{"formula": "monoclinic Ca2EuPb3Sn", "sg": "No. 15", "xc": "HSE06", "remark": "doubtful: it includes the strain energy of another functional's geometry", "mixing energy relative to EuCa2Sn4 and EuCa2Pb4 in the Immm structure [meV atom⁻¹]": 2.078}